DFT results

Compound	Functional	Remark	Result
MgSiAs$_2$ (001) with a CuAl (001) overlayer	r2SCAN+rVV10	this method failed a lab check: work of separation	work of separation per unit area 1.93 J/m^2
La$_2$SiO$_5$ (100) with a polar orthorhombic ZrO$_2$ (100) overlayer	r2SCAN+rVV10	-	work of separation per unit area 1.51 J/m^2; shortest interatomic distance across the interface 2.05 angstrom; interface dipole 1.58 eV
hexagonal Si$_3$N$_4$ (10-10) with a WB$_2$ (10-12) overlayer	r2SCAN+rVV10	this method failed a lab check: work of separation	work of separation per unit area 2.95 J/m^2
YB$_2$ (10-11) with a Nb$_3$Pt (100) overlayer	r2SCAN+rVV10	-	work of separation per unit area 3.50 J/m^2; shortest interatomic distance across the interface 2.11 angstrom; V$_{CPD}$ 1.13 eV